First-principles data

formula & symmetry & measured & method & result \\
\hline
Ca4CuB3N6 & Im-3m, cubic & - & r2SCAN+rVV10 & density ρ 3.17 g/cm³; formation energy ΔEcp relative to the most competing phases 117 meV per atom; atomization energy per atom 5.48 eV/atom \\
ZnAu2SnS4 & I-4, tetragonal & - & r2SCAN+rVV10 & density ρ 6.59 g/cm³; formation energy ΔEcp relative to the most competing phases 164 meV per atom; atomization energy per atom 3.43 eV/atom \\
Ni4Cd2Ga3 & I4/mmm, tetragonal & - & r2SCAN & density ρ 9.10 g/cm³; formation energy ΔEcp relative to the most competing phases 42 meV per atom; atomization energy per atom 3.51 eV/atom; total density of states (TDOS) at EF 0.35 per eV per atom \\
Y2Te3 & R-3m & - & r2SCAN & density ρ 5.18 g/cm³; formation energy ΔEcp relative to the most competing phases 74 meV per atom; atomization energy per atom 4.63 eV/atom \\
rhombohedral GeSe & R3m, rhombohedral & GeSe (orthorhombic, Pnma): density = 5.6 g/cm³ (298 K) & r2SCAN+D4 & density ρ 5.42 g/cm³ \\
Ti2Fe3Co8Si3 & P4/mmm, tetragonal & - & r2SCAN & density ρ 7.40 g/cm³; formation energy ΔEcp relative to the most competing phases 45 meV per atom; atomization energy per atom 5.16 eV/atom; total density of states (TDOS) at EF 0.15 per eV per atom \\
Pb2BiVO6 & Cmc21 & - & r2SCAN & density ρ 7.77 g/cm³; formation energy ΔEcp relative to the most competing phases 7 meV per atom; atomization energy per atom 4.76 eV/atom \\
W2CoSn & P4/nmm, tetragonal & - & r2SCAN & density ρ 12.97 g/cm³; formation energy ΔEcp relative to the most competing phases 192 meV per atom; atomization energy per atom 5.79 eV/atom; total density of states (TDOS) at EF 0.42 per eV per atom \\
SmSI-type HfNCl & - & - & r2SCAN+rVV10 & density ρ 7.47 g/cm³; formation energy ΔEcp relative to the most competing phases -158 meV per atom; atomization energy per atom 6.48 eV/atom \\
Sr3Ta4O13 & P2_1, monoclinic & - & r2SCAN+rVV10 & density ρ 7.33 g/cm³; formation energy ΔEcp relative to the most competing phases 18 meV per atom; atomization energy per atom 7.15 eV/atom \\
AlVN2 & P6_3/mmc, hexagonal & - & r2SCAN & density ρ 5.30 g/cm³; formation energy ΔEcp relative to the most competing phases 127 meV per atom; atomization energy per atom 5.83 eV/atom \\
Hf4ZnC3Te & P2_1/m, monoclinic & - & r2SCAN & density ρ 11.02 g/cm³; formation energy ΔEcp relative to the most competing phases 46 meV per atom; atomization energy per atom 6.67 eV/atom; total density of states (TDOS) at EF 0.25 per eV per atom \\
rock-salt ThGe & - & density = 9.17 g/cm³ (theoretical) & PBEsol & density ρ 9.31 g/cm³; formation energy ΔEcp relative to the most competing phases -39 meV per atom; total density of states (TDOS) at EF 0.32 per eV per atom \\
KSr2Cr4P4 & C2/m, monoclinic & - & r2SCAN+rVV10 & density ρ 3.73 g/cm³; formation energy ΔEcp relative to the most competing phases 36 meV per atom; atomization energy per atom 3.80 eV/atom; total density of states (TDOS) at EF 0.41 per eV per atom \\
MgTiPt2 & I4/mmm, tetragonal & - & r2SCAN & density ρ 12.48 g/cm³; formation energy ΔEcp relative to the most competing phases 34 meV per atom; atomization energy per atom 5.38 eV/atom; total density of states (TDOS) at EF 0.20 per eV per atom \\
Sr6GeAsN2 & Pmn2_1, orthorhombic & - & r2SCAN & density ρ 4.36 g/cm³; formation energy ΔEcp relative to the most competing phases 34 meV per atom; atomization energy per atom 3.58 eV/atom; total density of states (TDOS) at EF 0.63 per eV per atom \\
LiCa2Mg2AlN4 & C2/m, monoclinic & - & r2SCAN & density ρ 2.97 g/cm³; formation energy ΔEcp relative to the most competing phases 34 meV per atom; atomization energy per atom 4.26 eV/atom \\
ScTi2O4 & Cmmm, orthorhombic & - & PBEsol & density ρ 4.67 g/cm³; formation energy ΔEcp relative to the most competing phases 197 meV per atom; total density of states (TDOS) at EF 0.46 per eV per atom \\
FeB-type LaSi & Pnma, orthorhombic & density = 5.43 g/cm³ (X-ray) & r2SCAN+rVV10 & density ρ 5.41 g/cm³; formation energy ΔEcp relative to the most competing phases 5 meV per atom; atomization energy per atom 5.34 eV/atom; total density of states (TDOS) at EF 0.69 per eV per atom \\
Tl2Hf5N4 & R-3m & - & r2SCAN & density ρ 13.72 g/cm³; atomization energy per atom 6.35 eV/atom; total density of states (TDOS) at EF 0.296 per eV per atom \\
Mn4Al3 & C2/m & - & r2SCAN & density ρ 4.94 g/cm³; formation energy ΔEcp relative to the most competing phases 112 meV per atom; atomization energy per atom 3.56 eV/atom; total density of states (TDOS) at EF 0.75 per eV per atom \\
Ru2TeS3 & R3, rhombohedral & - & r2SCAN+rVV10 & density ρ 7.09 g/cm³; formation energy ΔEcp relative to the most competing phases 100 meV per atom; atomization energy per atom 4.74 eV/atom \\
NaWO3 & Pm-3m, cubic & - & r2SCAN & density ρ 7.27 g/cm³; formation energy ΔEcp relative to the most competing phases 4 meV per atom; atomization energy per atom 5.80 eV/atom; total density of states (TDOS) at EF 0.19 per eV per atom \\
Cu12Cd6ThGe5Te24 & C2, monoclinic & - & HSEsol & density ρ 6.18 g/cm³; formation energy ΔEcp relative to the most competing phases 46 meV per atom \\
Zr15Ge6C10 & P-3m1, trigonal & - & r2SCAN & density ρ 6.59 g/cm³; formation energy ΔEcp relative to the most competing phases 24 meV per atom; atomization energy per atom 6.88 eV/atom; total density of states (TDOS) at EF 0.25 per eV per atom \\
Lu2YC & R-3m & - & r2SCAN+D4 & density ρ 7.98 g/cm³; formation energy ΔEcp relative to the most competing phases 8 meV per atom; total density of states (TDOS) at EF 0.45 per eV per atom \\
rock-salt BaO & Fm-3m & density = 5.992 g/cm³ (cubic, single crystal, 298 K), cohesive energy = 235 kcal/mol (rock salt) & r2SCAN & density ρ 5.98 g/cm³; formation energy ΔEcp relative to the most competing phases -511 meV per atom; atomization energy per atom 5.20 eV/atom \\
BaDyCuSe3 & Cmcm, orthorhombic & - & r2SCAN+rVV10 & density ρ 6.56 g/cm³; formation energy ΔEcp relative to the most competing phases -64 meV per atom \\
ZnNi9O10 & P-1, triclinic & - & HSE06 & density ρ 6.83 g/cm³; formation energy ΔEcp relative to the most competing phases 16 meV per atom \\
Ir2ZnGe2 & P-4c2, tetragonal & - & r2SCAN & density ρ 12.74 g/cm³; formation energy ΔEcp relative to the most competing phases 46 meV per atom; atomization energy per atom 4.97 eV/atom \\
Ca2Ge3O8 & C2/m, monoclinic & - & r2SCAN & density ρ 4.68 g/cm³; atomization energy per atom 5.33 eV/atom \\
SrScHf2N4 & Imma, orthorhombic & - & r2SCAN & density ρ 8.80 g/cm³; formation energy ΔEcp relative to the most competing phases 121 meV per atom; atomization energy per atom 6.46 eV/atom; total density of states (TDOS) at EF 0.16 per eV per atom \\